First-principles data

Calculations on In2SnZn2 (#127) with r²SCAN yield an EFG Vzz (Zn) of -2.19 ×10²¹ V/m², an asymmetry parameter η of the Zn EFG tensor of 0.24, a magnitude of CQ(Zn) of 6.47 MHz, a highest Zn NQR frequency of 1.92 MHz, an EFG Vzz (In) of 5.98 ×10²¹ V/m² and an asymmetry parameter η of the In EFG tensor of 0.49. Calculations on MgNi2Sc2 (#127) with r²SCAN yield an EFG Vzz (Sc) of 2.36 ×10²¹ V/m², an asymmetry parameter η of the Sc EFG tensor of 0.01, a magnitude of CQ(Sc) of 12.6 MHz, a highest Sc NQR frequency of 2.69 MHz, an EFG Vzz (Mg) of 1.92 ×10²¹ V/m² and an asymmetry parameter η of the Mg EFG tensor of 0.00. With r²SCAN, we obtain for Cu2O4Zn (#141) an EFG Vzz (Cu) of -17.5 ×10²¹ V/m², an asymmetry parameter η of the Cu EFG tensor of 0.12, a magnitude of CQ(Cu) of 93.3 MHz, a highest Cu NQR frequency of 46.8 MHz, an EFG Vzz (Zn) of -2.03 ×10²¹ V/m² and an asymmetry parameter η of the Zn EFG tensor of 0.00. With r²SCAN, we obtain for Ti2GaC MAX phase (P63/mmc) an EFG Vzz (Ti) of 2.01 ×10²¹ V/m², an asymmetry parameter η of the Ti EFG tensor of 0.00, a magnitude of CQ(Ti) of 12.0 MHz, a highest Ti NQR frequency of 2.57 MHz, an EFG Vzz (Ga) of -15.8 ×10²¹ V/m² and an asymmetry parameter η of the Ga EFG tensor of 0.00. With r²SCAN, we obtain for AuCu9Pd2 (#123) an EFG Vzz (Pd) of -0.05 ×10²¹ V/m², an asymmetry parameter η of the Pd EFG tensor of 0.00, a magnitude of CQ(Pd) of 0.786 MHz and a highest Pd NQR frequency of 0.236 MHz. With r2SCAN+U, we obtain for Ca3Mn2O9W (#14) an EFG Vzz (W) of -12.8 ×10²¹ V/m² and an asymmetry parameter η of the W EFG tensor of 0.90. With r2SCAN+U, we obtain for Cl5Na2Pu (#63) an EFG Vzz (Na) of 0.133 ×10²¹ V/m², an asymmetry parameter η of the Na EFG tensor of 0.97, a magnitude of CQ(Na) of 0.334 MHz and a highest Na NQR frequency of 0.192 MHz. Calculations on Cs4F12Hg3Sr (#229) with r²SCAN yield an EFG Vzz (Cs) of 2.93 ×10²¹ V/m², an asymmetry parameter η of the Cs EFG tensor of 0.00, a magnitude of CQ(Cs) of 0.243 MHz, a highest Cs NQR frequency of 0.052 MHz and an EFG Vzz (Sr) of 0.00 ×10²¹ V/m². With r2SCAN+rVV10, we obtain for Sb2OF8 (C2/m) an EFG Vzz (Sb) of 19.8 ×10²¹ V/m², an asymmetry parameter η of the Sb EFG tensor of 0.82, a magnitude of CQ(Sb) of 260 MHz, a highest Sb NQR frequency of 70.9 MHz, an EFG Vzz (O) of 17.9 ×10²¹ V/m² and an asymmetry parameter η of the O EFG tensor of 0.16. Calculations on Ca2MgN (#166) with r²SCAN yield an EFG Vzz (Ca) of 0.57 ×10²¹ V/m², an asymmetry parameter η of the Ca EFG tensor of 0.00, a magnitude of CQ(Ca) of 0.561 MHz, a highest Ca NQR frequency of 0.120 MHz, an EFG Vzz (Mg) of -0.26 ×10²¹ V/m² and an asymmetry parameter η of the Mg EFG tensor of 0.00. Calculations on C15H18NOP (#4) with r2SCAN+rVV10 yield an EFG Vzz (P) of -11.3 ×10²¹ V/m², an asymmetry parameter η of the P EFG tensor of 0.08, an EFG Vzz (O) of 17.5 ×10²¹ V/m², an asymmetry parameter η of the O EFG tensor of 0.71, a magnitude of CQ(O) of 10.8 MHz and a highest O NQR frequency of 3.01 MHz. Calculations on C14H18ClNO3 (#2) with r2SCAN+rVV10 yield an EFG Vzz (N) of -9.68 ×10²¹ V/m², an asymmetry parameter η of the N EFG tensor of 0.28, a magnitude of CQ(N) of 4.79 MHz, a highest N NQR frequency of 3.92 MHz, an EFG Vzz (Cl) of 34.5 ×10²¹ V/m² and an asymmetry parameter η of the Cl EFG tensor of 0.08. With r²SCAN, we obtain for Mn3Ni7Ge2 (I4/mmm) an EFG Vzz (Ge) of 2.71 ×10²¹ V/m², an asymmetry parameter η of the Ge EFG tensor of 0.00, a magnitude of CQ(Ge) of 12.9 MHz and a highest Ge NQR frequency of 2.14 MHz. With r²SCAN, we obtain for La2Rh3SnGe4 (P-4m2) an EFG Vzz (La) of 4.37 ×10²¹ V/m², an asymmetry parameter η of the La EFG tensor of 0.75, a magnitude of CQ(La) of 21.7 MHz, a highest La NQR frequency of 4.38 MHz, an EFG Vzz (Sn) of -11.0 ×10²¹ V/m² and an asymmetry parameter η of the Sn EFG tensor of 0.00. With r2SCAN+rVV10, we obtain for C15H13F2NO4 (#2) an EFG Vzz (N) of -8.39 ×10²¹ V/m², an asymmetry parameter η of the N EFG tensor of 0.04, a magnitude of CQ(N) of 4.15 MHz and a highest N NQR frequency of 3.15 MHz. Calculations on PdPtTi4 (#123) with r²SCAN yield an EFG Vzz (Pd) of -7.75 ×10²¹ V/m², an asymmetry parameter η of the Pd EFG tensor of 0.00, a magnitude of CQ(Pd) of 124 MHz and a highest Pd NQR frequency of 37.1 MHz. Calculations on I6PoRb2 (#87) with r2SCAN+rVV10 yield an EFG Vzz (Rb) of -1.68 ×10²¹ V/m², an asymmetry parameter η of the Rb EFG tensor of 0.00, a magnitude of CQ(Rb) of 5.41 MHz, a highest Rb NQR frequency of 2.71 MHz, an EFG Vzz (Po) of 7.28 ×10²¹ V/m² and an asymmetry parameter η of the Po EFG tensor of 0.00. With r²SCAN, we obtain for CsLaO8S2 (#14) an EFG Vzz (Cs) of -4.11 ×10²¹ V/m², an asymmetry parameter η of the Cs EFG tensor of 0.84, a magnitude of CQ(Cs) of 0.341 MHz, a highest Cs NQR frequency of 0.067 MHz, an EFG Vzz (La) of -6.18 ×10²¹ V/m² and an asymmetry parameter η of the La EFG tensor of 0.65. Calculations on AgAlGa (#107) with r²SCAN yield an EFG Vzz (Ag) of 0.13 ×10²¹ V/m², an asymmetry parameter η of the Ag EFG tensor of 0.00, an EFG Vzz (Ga) of -1.04 ×10²¹ V/m², an asymmetry parameter η of the Ga EFG tensor of 0.00, a magnitude of CQ(Ga) of 4.32 MHz and a highest Ga NQR frequency of 2.16 MHz. Calculations on La3S3Se (#148) with r2SCAN+rVV10 yield an EFG Vzz (La) of 2.52 ×10²¹ V/m², an asymmetry parameter η of the La EFG tensor of 0.89, a magnitude of CQ(La) of 12.6 MHz, a highest La NQR frequency of 2.47 MHz, an EFG Vzz (Se) of 0.05 ×10²¹ V/m² and an asymmetry parameter η of the Se EFG tensor of 0.00. Calculations on NiRu3P8 (P2/m) with r²SCAN yield an EFG Vzz (Ni) of 3.29 ×10²¹ V/m², an asymmetry parameter η of the Ni EFG tensor of 0.07, a magnitude of CQ(Ni) of 12.9 MHz and a highest Ni NQR frequency of 6.46 MHz. With r²SCAN, we obtain for CoCuScSi2 (#119) an EFG Vzz (Sc) of 0.41 ×10²¹ V/m², an asymmetry parameter η of the Sc EFG tensor of 0.00, a magnitude of CQ(Sc) of 2.20 MHz, a highest Sc NQR frequency of 0.472 MHz, an EFG Vzz (Co) of -2.49 ×10²¹ V/m² and an asymmetry parameter η of the Co EFG tensor of 0.00. Calculations on O7Ru2Tb2 pyrochlore with r²SCAN yield an EFG Vzz (Ru) of -15.9 ×10²¹ V/m², an asymmetry parameter η of the Ru EFG tensor of 0.04, a magnitude of CQ(Ru) of 177 MHz and a highest Ru NQR frequency of 53.0 MHz. With r²SCAN, we obtain for Hf3In (#139) an EFG Vzz (In) of 2.79 ×10²¹ V/m², an asymmetry parameter η of the In EFG tensor of 0.00, a magnitude of CQ(In) of 52.1 MHz and a highest In NQR frequency of 8.69 MHz.